{"formula": "hexagonal Fe2 Mn3 Si3", "sg": "#193", "xc": "DFT (r2SCAN)", "relative change in magnetic moment per unit volumetric strain, (dM/M)/(dV/V)": 0.84, "K [GPa]": 160}
{"formula": "monoclinic Ag1 Al1 Ga4", "sg": "#15", "xc": "DFT (r2SCAN)", "width of the hyperbolic region [eV]": 0.00, "average interband ε₂ between 800 and 2500 nm": 87}
{"formula": "LiCuPuS3", "sg": "P21/m", "xc": "DFT (r2SCAN)", "size of the spin moment per plutonium atom with spin-orbit interaction included [μB]": 3.94, "total spin magnetization with SOC [μB per formula unit]": 3.85}
{"formula": "monoclinic Au2 In1 Te3", "sg": "#9", "xc": "r²SCAN+rVV10", "D(EF) [per eV per atom]": 0.38}
{"formula": "monoclinic Mo3 Ta4", "sg": "#12", "xc": "DFT (r2SCAN)", "reflectance at 450 nm [%]": 53, "reflectance at 550 nm [%]": 55, "reflectance at 633 nm [%]": 56, "reflectance at 650 nm [%]": 57}
{"formula": "monoclinic C8H12Br2O4", "sg": "#14", "xc": "r²SCAN+rVV10", "minimum C–H interatomic distance [Å]": 1.08, "minimum C–O interatomic distance [Å]": 1.21, "minimum C–Br interatomic distance [Å]": 1.99}
{"formula": "tetragonal Cu4 Ni5", "sg": "#139", "xc": "DFT (r2SCAN)", "reflectance at 450 nm [%]": 58, "reflectance at 550 nm [%]": 63, "reflectance at 633 nm [%]": 67, "reflectance at 650 nm [%]": 67}
{"formula": "monoclinic F6 K1 Na2 V1", "sg": "#14", "xc": "r²SCAN+U", "net spin moment [Bohr magnetons per atom]": 0.20}
{"formula": "monoclinic In1 Ir2 La6", "sg": "#12", "xc": "DFT (r2SCAN)", "avg. Bader vol. (La) [Å3]": 27.3, "avg. Bader vol. (Ir) [Å3]": 29.7, "avg. Bader vol. (In) [Å3]": 46.6}
{"formula": "cubic Cu1 Mn2 Te4", "sg": "#227", "xc": "r²SCAN+rVV10", "Cu 3d partial density of states at the Fermi level per eV per Cu atom": 0.18, "Mn 3d partial density of states at the Fermi level per eV per Mn atom": 0.22, "Te 5s partial density of states at the Fermi level per eV per Te atom": 0.013, "Te 5p partial density of states at the Fermi level per eV per Te atom": 0.49}
{"formula": "ZnPtCl6", "sg": "C2", "xc": "r²SCAN+rVV10", "hole effective mass along a direction 15° from [101] [m0]": 1.1, "hole effective mass along a direction 15° from [10−1] [m0]": 1.9, "hole eff. mass (b direction) [m0]": 20}
{"formula": "orthorhombic Ir1 Pt1 Rh1 Zr1", "sg": "#47", "xc": "DFT (r2SCAN)", "density of states at the Fermi level with spin-orbit coupling [per eV per atom]": 0.49, "E_coh (SOC) [eV/atom]": 6.49}
{"formula": "Zn4Al3", "sg": "P-1", "xc": "DFT (r2SCAN)", "⟨q_Bader⟩(Zn) [e]": -0.37, "⟨q_Bader⟩(Al) [e]": 0.49}
{"formula": "orthorhombic Al1 Ir4 Mn3", "sg": "#47", "xc": "DFT (r2SCAN)", "density of states at the Fermi level with spin-orbit coupling [per eV per atom]": 0.47, "E_coh (SOC) [eV/atom]": 5.42}
{"formula": "Ti5Ge3O", "sg": "P63/mcm", "xc": "DFT (r2SCAN)", "shear modulus [GPa]": 106, "elastic modulus [GPa]": 262, "Poisson ratio": 0.23, "crystallographic density Dx [g/cm³]": 6.19, "K [GPa]": 162, "universal elastic anisotropy (AU)": 0.03}
{"formula": "monoclinic Ge1 S4 Sn3", "sg": "#6", "xc": "r²SCAN+rVV10", "tin 5s occupation number per atom": 1.8, "mean energy of the filled tin 5s states measured from the valence band edge [eV]": -5.79, "tin 5p occupation number per atom": 1.8, "germanium 4s occupation number per atom": 1.8, "mean energy of the filled germanium 4s states measured from the valence band edge [eV]": -7.10, "germanium 4p occupation number per atom": 2.0}
{"formula": "tetragonal Ag1 Ba1 Mg2 Zn1", "sg": "#107", "xc": "DFT (r2SCAN)", "shear modulus [GPa]": 13.2, "elastic modulus [GPa]": 35.5, "Poisson ratio": 0.34, "crystallographic density Dx [g/cm³]": 4.54, "K [GPa]": 36.5, "universal elastic anisotropy (AU)": 0.55}
{"formula": "Cs3Er2I9", "sg": "P63/mmc", "xc": "hybrid DFT (HSE06)", "remark": "4f levels left out", "calculated energy band gap [eV]": 3.54}
{"formula": "Ho2Fe2O7", "sg": "Fd-3m", "xc": "r²SCAN+U", "magnetic moment at the iron sites with 4f moments omitted [μB]": 3.61}
{"formula": "monoclinic Al1 Rb3 S3", "sg": "#12", "xc": "r²SCAN+rVV10", "formation energy relative to the convex hull [meV atom⁻¹]": 0.0, "E_coh [eV/atom]": 3.70, "crystallographic density Dx [g/cm³]": 2.93}
{"formula": "hexagonal As1 Cu1 Eu1", "sg": "#194", "xc": "DFT (r2SCAN)", "band center ε_4s − EF of occupied As states [eV]": -11.45, "arsenic 4p occupation number per atom": 4.0, "band center ε_4p − EF of occupied As states [eV]": -3.31}
{"formula": "La2Ir4Sb3As", "sg": "P-4m2", "xc": "DFT (r2SCAN)", "calculated Eg (with SOC) [eV]": 0.00}
{"formula": "Pb2Cu3B4O11", "sg": "P2/c", "xc": "r²SCAN+U", "⟨q_Bader⟩(Pb) [e]": 1.42, "⟨q_Bader⟩(Cu) [e]": 1.21, "⟨q_Bader⟩(B) [e]": 2.42, "⟨q_Bader⟩(O) [e]": -1.47}
{"formula": "hexagonal Pd1 Sn1 Y1", "sg": "#189", "xc": "DFT (r2SCAN)", "imaginary dielectric function ε2 (interband only) at 3 eV": 14, "imaginary dielectric function ε2 (interband only) at 5 eV": 7.9}